[ωB97M-V//ωB97X-D3(BJ)] gaseous Al(NH2), name: amidoaluminium: Al 3s contribution to the hole orbital after ionisation without geometry relaxation = 65 %, Al 3p contribution to the hole orbital after ionisation without geometry relaxation = 15 %, N 2p contribution to the hole orbital after ionisation without geometry relaxation = 9 %, N 2s contribution to the hole orbital after ionisation without geometry relaxation = 4 %, root-mean-square (RMS) radius of the orbital from which the electron is removed in vertical ionization = 1.6 Å